Simulation summary

r2SCAN with the coupling to phonons run on cubic Cu6GeAs [Fm-3m, cubic] finished: electronic heat capacity coefficient γel (r2SCAN functional) = 7.88 mJ/(mol K²)
HSE06 run on orthorhombic TiSn7O16 [Immm, orthorhombic] finished: theoretical bandgap = 3.39 eV
time-dependent r2SCAN run on olivine Fe2GeS4 finished: energy of the dominant peak in the electron energy-loss spectrum from time-dependent DFT = 20.3 eV
Boltzmann equation in PET-MAD, on a structure that the potential relaxed and DFT didn't run on cubic TiNiSn [F-43m, cubic], temperature: 300 finished: mean phonon thermal conductivity κph at room temperature from the Peierls-Boltzmann equation with a learned interatomic potential = 16.08 W/(m·K), maximum directional lattice thermal conductivity κ_lat at room temperature (BTE with MLIP force constants) = 16.08 W/(m·K), κL along the lowest-κ direction at room temperature (MLIP, BTE) = 16.08 W/(m·K), κL,max/κL,min at room temperature (MLIP, BTE) = 1.00, average lattice thermal conductivity without isotope scattering at room temperature from the Boltzmann transport equation with a machine-learned interatomic potential = 16.98 W/(m·K), average fractional linewidth Γ/ω at room temperature from the phonon BTE with an ML potential = 0.60 % [lab value: thermal conductivity 8 W/(m K) (half-Heusler, polycrystal, 298 K, approximate, total, arc melted and annealed, steady state)]
r2SCAN run on orthorhombic ReAlSi [Fdd2, orthorhombic] finished: density = 9.95 g cm⁻³, energy relative to competing phases = 91 meV per atom, energy of cohesion = 5.70 eV per atom
r2SCAN run on monoclinic PtTe5(1 0 3) [P21/m, monoclinic] finished: surface energy = 0.14 J/m2
HSE06, with r2SCAN's spin-orbit correction run on In2SbSe2 [C2/m], wavelength: 980, thickness: 1000, diameter: 20, bias: 1, gap: HSE06, bands: hse06 finished: theoretical photodiode band gap = 1.03 eV
r2SCAN+rVV10 run on Mg(OH)Br [P-3m1] finished: volume per atom = 14.4 Å³/atom
r2SCAN run on tetragonal InO [I4/mmm, tetragonal] finished: Fröhlich polaron coupling constant αe of conduction-band electrons = 0.59, large-polaron binding energy Ep (electrons) = 37.4 meV, electron large-polaron effective mass = 0.171 m_e, Fröhlich coupling constant for holes = 1.26, Eb of the large hole polaron = 81.7 meV, mode-averaged longitudinal polar-optical phonon energy = 63 meV
AMSET without the carriers' screening of phonons (r2SCAN's bands fitted to HSE06's, with spin-orbit coupling) run on monoclinic ZnSb2 [P21/c, monoclinic], temperature: 600, bands: hse06, carriers: electrons, doping: 19 finished: polar optical phonon scattering rate of electrons in the pure crystal at 600 K = 15.8 per ps, Seebeck coefficient calculated with AMSET at 600 K and an electron concentration of 10¹⁹ cm⁻³ = -355 μV K⁻¹
HSE06 run on rhombohedral In3AlO6 [R-3, rhombohedral] finished: theoretical bandgap = 3.34 eV
r2SCAN run on vasilite (Pd16S7), (1 1 0) slab finished: surface energy = 1.07 J/m2